LiReO4 (I41/a); r2SCANh; εs: 12.1
Al₂C₅Li₂N₁₀Zn (C222), gap: own, wavelength: 266, thickness: 500; r2SCAN with independent particles and B3LYP's gap, where absorption reaches 1 per μm (remark: 0.84 eV above the gap); threshold energy hν for an absorption coefficient of 1 per micron: 6.23 eV
In₃Li₃Ni₄SnZr₄ (R3m), temperature: 300, bands: hse06, carriers: electrons, doping: 19; phonons at Γ and the response to a field (r2SCAN); static dielectric constant used in AMSET: 31.3; effective polar optical phonon energy ħω_po: 28 meV
POBr (P212121), (103) surface; r2SCAN+rVV10 (remark: perhaps lowered by a distortion); surface formation energy: 0.12 J/m^2
Al₈Ir₇Os (Pm3̄m); r²SCAN; total magnetic moment per atom: 0.00 μ_B/atom
GaGe₃O₄Sc₄ (P3m1); r²SCAN; incompressibility: 108 GPa
B₂Mg₆N (P6̄m2), spin-orbit: if heavy; r2SCAN with the coupling to phonons; linear specific heat coefficient γel (r2SCAN, incl. any SOC correction): 5.40 mJ/(mol K²)
BGaMg₂O₅ (Imma); a learned potential, harmonic, on a structure that the potential relaxed and DFT didn't; MLIP-predicted lowest ω_opt(Γ) (< 0 if imaginary): -187 cm⁻¹; ω_max(Γ) (MLIP, no LO-TO splitting): 1316 cm⁻¹; minimum phonon frequency over cell-doubling q-points with a machine-learned interatomic potential (negative values denote imaginary frequencies): -179 cm⁻¹; largest imaginary phonon frequency from a machine-learning potential (given as negative, 0 if none): -187 cm⁻¹; phonon ω_max (MLIP): 1389 cm⁻¹
LiRaN (P213); r2SCAN+rVV10; calculated density: 7.54 g/cm^3; energy relative to competing phases: 34 meV atom⁻¹; cohesive energy (E_coh): 3.13 eV/atom
Sc6Ti2O13 (Cm); r²SCAN; formation energy per atom: -3.71 eV/atom
As₃La₄ (I4/mmm); isotropic Eliashberg theory in r2SCAN; isotropic Eliashberg Tc (r2SCAN): 0.8 K [measured: As3La4 (anti-Th3P4 type, I-43d): superconducting temperature 0.65 K]
Ca₂Co₃N₃Sr (Cmmm), carriers: electrons; HSE06 with spin-orbit coupling where it matters, at 300 K (remark: without spin-orbit coupling); electron density-of-states effective mass (HSE06): 0.59 m₀
F₇PSi (R3m); the Bethe-Salpeter equation for an X-ray absorption spectrum (on r2SCAN's bands); BSE-calculated cross-section σ at the first peak of the phosphorus K-edge NEXAFS spectrum: 1.28 Mb
NdSb5O12 (R-3m); r²SCAN (remark: 4f moments left out); total magnetic moment per atom: 0.00 μ_B/atom
V₃W (Pm3̄n); r²SCAN; calculated density: 9.85 g/cm^3; energy relative to competing phases: 112 meV atom⁻¹; cohesive energy (E_coh): 5.43 eV/atom; D(EF): 1.36 per eV per atom
Ba₂HfLa₂Mg₃Nd₂O₁₈Ta₂ (P2₁/c), temperature: 600; r²SCAN; direction-averaged phonon thermal conductivity of the isotopically pure crystal at 600 K from the Boltzmann transport equation with r2SCAN: 1.45 W m-1 K-1; relative weight of four-phonon processes in the scattering of heat-conducting phonons at 600 K (r2SCAN Boltzmann transport): 13.6 %; Λ50 at 600 K (phonon BTE, r2SCAN): 18.6 nm
Li₆O₃₀Sb₅Ta₅Zn₂ (P1); r2SCAN, at 0 K, by one route; spontaneous polarization: 28.6 μC/cm²
AsScTeZr (R3m); r2SCAN+rVV10; incompressibility: 97 GPa
Li₅Sb₄Si (C2/m); r²SCAN; elastic shear modulus: 15 GPa; Young's modulus: 39 GPa
CaSnTe₂ (P4/mmm); r2SCAN, of the electrons alone, at long wavelengths; birefringence δ: 0.370; refractive index: 4.735
LiCu2Ge (Fm-3m); r²SCAN; total magnetic moment per atom: 0.00 μ_B/atom
PtS₄Sn (P2/c); r2SCAN+rVV10; formation energy per atom: -0.51 eV/atom
chalcopyrite AlCuTe₂; r²SCAN; incompressibility: 56 GPa
Fe6GaSi (R-3m); r²SCAN; formation energy per atom: -0.12 eV/atom
BeP₂ (Pna2₁); r²SCAN; volume per atom: 16.4 Å³ per atom
IrSbSe (Pmn2₁), wavelength: 980, thickness: 1000, diameter: 20, bias: 1, gap: HSE06, bands: hse06; a photodiode's simulation (drift-diffusion, with HSE06's gap and carriers and r2SCAN's spectrum) (remark: for evenly absorbed light, since the calculation absorbs none); photodetector bandwidth: 13.14 GHz; saturation photocurrent density: 1825.1 A/cm²
Ba5Hf2W2O15 (P-3m1), temperature: 300; Boltzmann equation in PET-MAD, on a structure that the potential relaxed and DFT didn't; average lattice thermal conductivity at 300 K from the Boltzmann transport equation with a machine-learned potential: 3.31 W m-1 K-1; largest eigenvalue of the κl tensor at 300 K (MLIP + BTE): 3.92 W m-1 K-1; Boltzmann-transport lattice thermal conductivity κl along the poorest-conducting direction at 300 K from a machine-learned force field: 2.07 W m-1 K-1; κL anisotropy (max/min) at 300 K from the phonon BTE with an ML potential: 1.90; direction-averaged LTC in the isotopically pure limit at 300 K (MLP-based phonon BTE): 3.37 W m-1 K-1; average phonon broadening relative to mode frequency at 300 K from the BTE with a machine-learning force field: 1.90 %
B₄MoRe₃ (P3m1), wavelength: 633, thickness: 10; r²SCAN; lowest of the three principal plasma energies: 4.43 eV; second-highest principal plasma energy divided by the highest: 0.74; 633 nm reflectivity: 51 %; localised surface plasmon Q factor (−ε1/ε2) for 633 nm light: 0.00; L* value: 78; red–green coordinate a*: -2
B₃Be₃Li₄ (Im3̄m); r²SCAN; formation energy per atom: 0.10 eV/atom
GeH₃Si (P3̄); r2SCAN+rVV10; volume per atom: 13.3 Å³ per atom
K₂O₃Zr (Cmc2₁); r²SCAN; formation energy per atom: -2.69 eV/atom
O₆Sc₂Te (P4₂/mnm); r²SCAN; formation energy per atom: -2.69 eV/atom